Fe2Co intermetallic (No. 139), under 12 GPa
functional: DFT (r2SCAN)
volume per atom: 10.9 Å3/atom

yttrium rhodium copper silicide (YRhCuSi2) (No. 119)
functional: DFT (PBEsol)
ρ(300 K): 23.1 uOhm cm